1. RuNiAl (space group P3m1): r2SCAN meta-GGA (remark: doubtful) Voigt–Reuss–Hill shear modulus 99.78 GPa, E_VRH 254.7 GPa, stiffness matrix element C11 338.6 GPa, stiffness matrix element C12 128.9 GPa, stiffness matrix element C13 100.6 GPa, stiffness matrix element C33 368.0 GPa